Computed values

Formula	System	Functional	Remark	Energy of co-adsorbing both molecules ahead of reaction (negative when bound) [eV]	Reaction energy after desorption of the gaseous product, relative to the separated reactants [eV]	ΔE_rxn from the separated reactants to the separated products, at the most favourable site found [eV]	Reaction energy ΔE, separated reactants → adsorbed products (before desorption) [eV]	Desorption energy E_des of both volatile products [eV]
hydroxylated (101) surface of α-cristobalite SiO₂, 4.9 OH nm⁻², all single silanols	reaction O-WF5* + H2O + H2O → O-WF4(OH)* + HF + H2O (co-reactant's ligand exchange; following O-H* + WF6 → O-WF5* + HF; the grafted W is bonded to one O of the surface), 1.63 nm² surface cell	rev-vdW-DF2//r2SCAN+rVV10	not checked against measurements	-1.31	0.06	-0.04	-1.31	1.37